DFT results

At the r²SCAN level, tetragonal ordered Sn0.5Si0.5 (space group I-4m2) (remark: doubtful: it includes the strain energy of another functional's geometry) shows a mixing enthalpy (reference states: Sn and Si, both in space group I41/amd) of 191.9 meV per atom.
According to GGA-PBEsol, tetragonal ordered Sn0.25Si0.75 (space group P-4m2) (remark: doubtful: the cell and its end members may not have kept one structure) has a mixing enthalpy (reference states: Sn and Si, both in space group I41/amd) of 208.2 meV per atom.
According to GFN1-xTB (tight binding), tetragonal ordered Sn0.875Si0.125 (space group I-42m) (remark: doubtful: the cell and its end members may not have kept one structure) has a mixing enthalpy (reference states: Sn and Si, both in space group I41/amd) of -208.3 meV per atom.
According to GGA-PBE, Sn3Si (space group P-4m2) (remark: doubtful: it includes the strain energy of another functional's geometry) has a mixing enthalpy (reference states: Sn and Si, both in space group I41/amd) of 150.3 meV per atom.